Computed values

an unsupported (011) nanosheet comprising 8 cationic layers of orthorhombic Pca21-Hf0.5Zr0.5O2 (polarized along c, alternating planes of hafnium and zirconium, ion pairs added at 1 per 37 Å², F⁻ on the positive face and H⁺ on the negative face) was studied in one-shot HSE06 on r2SCAN+rVV10 orbitals and geometries (remark: not checked against measurements; sensitive to the arrangement of H; the k-mesh can miss a band edge), where its ionisation energy of the positively polarised face equals 9.03 eV, its ionization energy (IE) at the face with negative polarization charge equals 6.55 eV, its EA of the positively polarized surface equals 3.85 eV, its electron affinity E_vac − EC on the side with negative bound polarization charge equals 1.37 eV and its theoretical bandgap energy (counting any surface states) equals 5.18 eV. an isolated ZrO2(111) slab of 5 cation planes built from the cubic P-43m phase (at +1.5% biaxial strain, bare, held to its symmetry) was studied in one-shot HSE06 on r2SCAN+rVV10 orbitals and geometries (remark: this method missed its lab check; keeps its phase only while its symmetry is held; the k-mesh can miss a band edge), where its bulk-referenced ionization potential on the side with the higher vacuum level equals 8.22 eV and its bulk-based ionization potential (IP) of the surface with lower E_vac equals 8.14 eV.